Computed values

InSn(112̄0) (space group P6̄m2) (film 4.9 angstroms in thickness) was studied in PBEsol (remark: doubtful: the cells may differ in a second way, such as a distortion that only some of them made, so their differences needn't come from the stated change), where its work function equals 3.98 eV.
A neutral Ba vacancy (VBa) (7-fold site) in Ba₂AgCu (space group P1̄) (supercell of 32 atoms) was studied in r²SCAN, where its mean outward shift of the defect site's first shell of neighbours equals 0.090 Å and its largest shift of a host atom equals 0.277 Å.
YSc2Pd4In (space group R-3m) was studied in r2SCAN+D3(BJ), where its volume equals 18.2 Å³/atom.
Within BLYP+D3(BJ), CsMgBi (space group P4/nmm) (remark: doubtful: it includes the strain energy of another functional's geometry) is found to have a formation energy of -0.64 eV/atom.
rhombohedral In₂O₃(112̄0) (film 8.3 angstroms in thickness) was studied in HSE06, where its computed band gap equals 2.09 eV. Experiment gives bulk In2O3 (corundum (α), R-3c) an optical gap of 3.7 eV.
A neutral Sn vacancy (VSn) (3-fold site) in Ba₃Al₂Sn₃ (space group P2₁/m) (supercell of 32 atoms) was studied in PBE0, where its computed gap between filled and empty levels equals 0.146 eV.
MgRu2Al3 (space group P4/mmm) was studied in r²SCAN, where its volume equals 14.7 Å³/atom.
Within MACE-MPA-0 (machine-learned potential), Mg substituting for Zn (6-fold site) in SrZn2 (space group P63/mmc) (1 in 24) is found to have a substitution energy of 0.31 eV.
Sr₂AuCu₃Sn₄ (space group C222) was studied in r²SCAN, where its lattice constant a equals 6.470 Å, its lattice constant b equals 6.472 Å and its lattice constant c equals 10.89 Å.
A neutral Te vacancy (VTe) (next to 2 Cd and 2 Zn) in CdZn₂Te₃ (space group C222₁) (supercell of 24 atoms) was studied in HSE06, where its computed widest gap near the Fermi level equals 2.009 eV and its computed gap between filled and empty levels equals 2.009 eV.
A neutral Cu vacancy (VCu) in NaCu₂H₂Se₂O₁₀ (space group C2/m) (34-atom supercell, elemental reference states) was studied in MS-B86bl (remark: doubtful: it includes the strain energy of another functional's geometry), where its formation energy equals 3.81 eV.
Ti₂WSi₂ (space group P4/mbm) was studied in PET-MAD-S 1.6 (machine-learned potential) (remark: without LO-TO splitting), where its highest zone-center phonon equals 465 cm-1.
Within MS1, ordered Rb₀.₅Na₀.₅PbAs(112̄0) (space group P3m1) (film 4.3 angstroms in thickness) is found to have an electron affinity of 1.98 eV.
Within MACE-MPA-0 (machine-learned potential), Nb4NiPt (space group P4mm) is found to have a bulk modulus of 204 GPa.
Within LDA, a neutral Ca-on-Cd antisite in CaH2CdO2Cl2 (space group P3m1) (32-atom cell) is found to have a computed widest gap near the Fermi level of 3.346 eV and a computed gap between filled and empty levels of 3.346 eV.
A slab model of the (100) surface of CaNiPN (~7 Å thick, indexed on the ordered crystal's axes, outermost Ca replaced by Pb) was studied in WC, where its work function equals 3.39 eV.
Within LDA, ordered AlP₀.₄As₀.₂Sb₀.₄(112̄0) (space group R3m) (film 8.2 angstroms in thickness) (remark: doubtful: it includes the strain energy of another functional's geometry) is found to have a surface energy of 0.76 J/m2.
W₇Mo₅ (space group Cmmm) was studied in r²SCAN, where its density of states within about 0.4 eV of the Fermi level equals 0.512 states/eV per atom.
Within r2SCAN+D3(BJ), an atomically thin sheet of MgV₂Cl₆ (space group C2/m) (2-layer stack) (remark: not the ground state) is found to have a largest spin moment on one atom of 2.624 μB.
Within r2SCAN+rVV10, Al substituting for Ni in Pd6NiCu (space group P4/mmm) (1 in 4) is found to have a density of states within about 0.4 eV of the Fermi level of 1.034 states/eV per atom, a spin polarisation near the Fermi level of -28.33 %, a net spin moment of the cell of 6.927 μB and a largest spin moment on one atom of 1.054 μB.
Within PBEsol, the (10-10) surface of BaIrO3 (space group P63mc) (14.8 Å film) is found to have a surface energy of 0.48 J/m2.
Within LDA, K₂CdSnS₄(100) (space group C2) (film 17.7 angstroms in thickness) (remark: doubtful: it includes the strain energy of another functional's geometry) is found to have a surface energy of 0.34 J/m2.
Ti on the Si site (TiSi) in AlB2-type YSi₂ (1/24 substitution) was studied in PBEsol, where its density of states within about 0.4 eV of the Fermi level equals 0.525 states/eV per atom.
Within PBEsol, a neutral Pd vacancy (VPd) in MnPdP (space group P4/nmm) (24-atom supercell, elemental reference states) is found to have a formation energy of 1.38 eV.